With r²SCAN+rVV10, we obtain for AuZn(110) on top of WS2(0001) a minimum atom–atom distance between film and substrate of 2.84 Å and an interface dipole of 0.48 eV.
With r²SCAN+rVV10, we obtain for TbHg(110) on top of BaCu2Se2(001) a minimum atom–atom distance between film and substrate of 2.46 Å and an interface dipole of -0.82 eV.
With r²SCAN+rVV10, we obtain for RuO2(100) on top of CaZnF4(001) a minimum atom–atom distance between film and substrate of 1.95 Å and an interface dipole of 0.10 eV.
With r²SCAN+rVV10, we obtain for WC(10-10) on top of TlCl(110) a minimum atom–atom distance between film and substrate of 2.94 Å and an interface dipole of 0.17 eV.
With r²SCAN+rVV10, we obtain for Bi(01-12) on top of AgTaF6(102) a minimum atom–atom distance between film and substrate of 2.91 Å and an interface dipole of -2.62 eV.
Calculations on ErMg(100) on top of Sb2S3(100) with r²SCAN+rVV10 yield a minimum atom–atom distance between film and substrate of 2.47 Å and an interface dipole of -2.05 eV.
Calculations on P63/mmc ZrNi3(10-10) on R-3m B(10-11) with r²SCAN+rVV10 yield a minimum atom–atom distance between film and substrate of 1.99 Å and an interface dipole of -0.68 eV.
Calculations on TiGe2(111) on top of tetragonal BaTiO3(210) with r²SCAN+rVV10 yield a minimum atom–atom distance between film and substrate of 1.85 Å and an interface dipole of 1.20 eV.
Calculations on I-42d ZnSiAs2(100) on I-42d ZnSnP2(100), fit 3 with r²SCAN+rVV10 yield a d_min across the interface of 2.32 Å.
Calculations on P63/mmc La(0001) on I-42d AgAlTe2(101) with r²SCAN+rVV10 yield a minimum atom–atom distance between film and substrate of 2.99 Å and an interface dipole of -0.79 eV.
With r²SCAN+rVV10, we obtain for Im-3m W(110) on P63/mmc WS2(0001) a minimum atom–atom distance between film and substrate of 2.45 Å and an interface dipole of 0.35 eV.
With r²SCAN+rVV10, we obtain for NbAs2(10-1) on top of cubic CdSe(100) a minimum atom–atom distance between film and substrate of 2.45 Å and an interface dipole of -0.66 eV.